Computed values

PBEsol+D3(BJ) predicts that Al4PAs3 [P-4m2] (remark: without LO-TO splitting) has a top zone-centre optical mode of 438 1/cm.
DFT-LDA gives Cu2InGaTe4 [#121] a softest optical mode frequency at q = 0 (negative if unstable) of 44.44 1/cm.
DFT (r2SCAN) gives Sr2Rh3Zn [#166] a product of resistivity and electron mean free path along the c direction of 55.01 10⁻¹⁶ Ω m².
AFQMC gives BaMgAsH [#156] an E_coh of 3.173 eV atom⁻¹.
DFT (r2SCAN) gives ScAsO4 [P21/c] (remark: without LO-TO splitting) a top zone-centre optical mode of 799 1/cm.
evGW0@PBEsol predicts that MgCd5S3Se3 [#156] has a calculated band-gap energy of 1.9 eV.
SOGGA gives Hf3NbC4 [Cmmm] a DOS within ~0.2 eV of E_F of 0.214 states/eV per atom.
DFT (r2SCAN) gives 2H delafossite silver aluminum oxide (-1.5% biaxial strain in the (11-20) plane) an ε_s of 10.
OFR2 gives CrGa2 [#191] a ΔH_f of 0.2 eV atom⁻¹.
hybrid DFT (HSE06) predicts that K2NaH2F [#8] (+2.4% biaxial strain in the (001) plane, other dimensions held) has a calculated band-gap energy of 4.2 eV.
r2SCAN+D3(BJ)-ATM gives SrCuGe [#194] (+0.8% biaxial strain in the (11-20) plane) a DOS within ~0.2 eV of E_F of 0.707 states/eV per atom, an energy difference ΔE with respect to the unstrained lattice of 0.916 meV/atom and a mean biaxial stress (tension positive) of 0.789 GPa.
DFT (r2SCAN) gives Y3CuAl5 [#189] an electron-phonon resistivity at 300 K of 39 micro-ohm cm.